## monoclinic ZrO2 (space group #14), tensile loading ∥ [001], lateral and shear stresses relaxed, baddeleyite structure, a < b < c, monoclinic angle β = 99°
r²SCAN results
remark: this method missed its lab check; the functionals may not fail in the same way
σ_ideal/E: 0.092